Calculated properties

Cu3Se2Br (space group Cc) / DFT (r2SCAN) / heat of formation: -0.25 eV/atom
tetragonal GaCrGeO6 (space group P4_2nm, tetragonal) / r2SCAN+U / heat of formation: -1.85 eV/atom
Fe4NiIrSi2 (space group P-4m2) / DFT (r2SCAN) / heat of formation: -0.33 eV/atom
hexagonal Sr2CaAu6 (space group P6/mmm, hexagonal) / DFT (r2SCAN) / heat of formation: -0.76 eV/atom
rhombohedral Ca2PtAl3 (space group R-3m, rhombohedral) / DFT (r2SCAN) / heat of formation: -0.68 eV/atom
AgAuSe2 (space group P21/c) / DFT (r2SCAN) / heat of formation: -0.12 eV/atom
monoclinic NaTlGeCl4 (space group P2_1/m, monoclinic) / r2SCAN+rVV10 / heat of formation: -1.30 eV/atom
triclinic C13H16N2O6S (space group P1, triclinic) / r2SCAN+rVV10 / heat of formation: -0.27 eV/atom
hexagonal Ce3NbO6Cl3 (space group P6_3/m, hexagonal) / r2SCAN+U / heat of formation: -3.36 eV/atom
monoclinic C14H15NOS (space group Pc, monoclinic) / r2SCAN+rVV10 / heat of formation: -0.11 eV/atom
cubic FeCoRuGe (space group F-43m, cubic) / DFT (r2SCAN) / heat of formation: -0.20 eV/atom
tetragonal MgGaAlTe4 (space group I-4, tetragonal) / r2SCAN+rVV10 / heat of formation: -0.63 eV/atom
trigonal Ba3Sr2In4 (space group P-3m1, trigonal) / DFT (r2SCAN) / heat of formation: -0.47 eV/atom
orthorhombic Cs2TlAgBr4 (space group Cmcm, orthorhombic) / r2SCAN+rVV10 / heat of formation: -1.32 eV/atom
Y2RuAgC (space group P4/mmm) / DFT (r2SCAN) / heat of formation: -0.44 eV/atom
tetragonal Ti2TaZn (space group P4/mmm, tetragonal) / DFT (r2SCAN) / heat of formation: -0.10 eV/atom
hexagonal HfNb6Sn6 (space group P6/mmm, hexagonal) / DFT (r2SCAN) / heat of formation: -0.24 eV/atom
KAs2F7 (space group P21/c) / r2SCAN+rVV10 / heat of formation: -2.50 eV/atom
Yb2(C3H2O6)3·6H2O (space group R32) / r2SCAN+rVV10 / heat of formation: -1.32 eV/atom
orthorhombic La3Pd2Pt2Ge4 (space group Immm, orthorhombic) / DFT (r2SCAN) / heat of formation: -1.01 eV/atom
rhombohedral Rh3In3Ga (space group R-3m, rhombohedral) / DFT (r2SCAN) / heat of formation: -0.47 eV/atom
orthorhombic CsHgPO4 (space group Pnma, orthorhombic) / DFT (r2SCAN) / heat of formation: -1.91 eV/atom
trigonal Mn2Ni3Ga (space group P-3m1, trigonal) / DFT (r2SCAN) / heat of formation: -0.34 eV/atom
CaY2Cu2Al7 (space group R-3m) / DFT (r2SCAN) / heat of formation: -0.48 eV/atom